Task: estimate the vdW-DF-C09 result for BrClOV (Imm2).
Answer: near-Fermi-level density of states (DOS, window half-width ≈ 0.2 eV) 0.439 states/eV per atom, Fermi velocity averaged over the Fermi surface 1.371 10⁵ m/s, spin polarisation in the vicinity of the Fermi level 99.88 % and largest local spin magnetic moment μ_spin 1.100 μB

Q: What does r2SCAN+D3(BJ)-ATM give for a (0 1 0) slab of AsNb2P (Imm2) (11.9 Å slab)?
A: The near-Fermi-level density of states (DOS, window half-width ≈ 0.2 eV) is 0.475 states/eV per atom.